Simulation summary

When the band of the O-H stretch of hydrogen-bonded OH bonded to Si (one mode per cell) at the reacting site after the step O-Mo(NMe2)3* → O-MoH(NMe2)2* + MeN=CH2 (earlier: Mo(NMe2)4 binds at O-H and loses NMe2 as HNMe2) on alpha-cristobalite SiO2 (101) surface carrying 4.9 × 10¹⁴ single silanols/cm² (1.6 nm² cell) is calculated with r2SCAN+rVV10 (remark: such values missed their lab check in r2SCAN+rVV10; the product may have lower forms; rough for a hydrogen-bonded group), the anharmonic vibrational frequency in the Morse approximation is 3194 1/cm.

We ran r2SCAN+rVV10 on the band of the less bonded S-H stretch of hydrogen-bonded SH2 bonded to Zn (one mode per cell) at the reacting site before the step S-H* + HfCl4 → S-HfCl3* + HCl on zincblende ZnS(110) surface with one H2S adsorbed per surface Zn atom and 1/3 of the molecules dissociated to SH + H (1.2 nm² cell) (remark: rough for a hydrogen-bonded group) and found that its anharmonic vibrational frequency in the Morse approximation is 2285 1/cm.

We ran r2SCAN+rVV10 on the band of the symmetric N-H stretch of hydrogen-bonded NH2 bonded to Al and Hf (one mode per cell) at the reacting site after the step N-H* + N-Hf(NH2)3* → (N)2Hf(NH2)2* + NH3 (earlier: HfCl4 binds at N-H and loses Cl as HCl, then NH3 replaces the grafted group's Cl with NH2, releasing HCl (three times)) on AlN(10-10), with one NH2 on each top Al and one H on each top N (0.9 nm² cell) (remark: the product may have lower forms; rough for a hydrogen-bonded group) and found that its anharmonic vibrational frequency in the Morse approximation is 3115 1/cm.